First-principles data

LiMgVO<sub>4</sub> in Cmcm | Boltzmann equation in r2SCAN | ratio of coherence conductivity κ<sub>c</sub> to total lattice thermal conductivity κ<sub>L</sub> at 300 K (BTE with the r2SCAN functional): 6 % | Tr(κ<sub>L</sub>)/3 (r2SCAN, T = 300 K): 8.2 W/(m K) | anisotropy factor κ<sub>lat</sub>(max)/κ<sub>lat</sub>(min) at T = 300 K from the BTE with the r2SCAN meta-GGA: 1.14 | 300 K lattice thermal conductivity (LTC) in the lowest-κ direction from r2SCAN Boltzmann transport calculations: 7.78 W/(m K) | mean relative spectral width of the phonon modes at 300 K from Boltzmann transport theory at the r²SCAN level: 3.7 %
beta-vanadyl phosphate in Pnma | Boltzmann equation in r2SCAN | ratio of coherence conductivity κ<sub>c</sub> to total lattice thermal conductivity κ<sub>L</sub> at 300 K (BTE with the r2SCAN functional): 9 % | mean κ<sub>lat</sub> at T = 300 K obtained by solving the phonon Boltzmann equation with r2SCAN force constants: 5.33 W/(m K) | lattice thermal conductivity anisotropy κ<sub>max</sub>/κ<sub>min</sub> at 300 K (r2SCAN): 3.0 | κ<sub>lat</sub> along the lowest-conductivity axis (T = 300 K, r²SCAN): 3.15 W/(m K) | mean phonon Γ/ω (r2SCAN, 300 K): 1.8 %